Calculated properties

compound & symmetry & case & method & remark & substitution energy E$_{sub}$ [eV] \\
\hline
BaLaNi2As2 & P-3m1 & Sn substituting for As, 1 in 8 & DFT-r2SCAN & - & 1.8 \\
HgZn$_{5}$S$_{5}$Se & P3m1, trigonal & Cl on the S site (Cl$_{S}$) (site 5 of 5), 1 in every 20 substituted & DFT-PBEsol & doubtful & 1.2 \\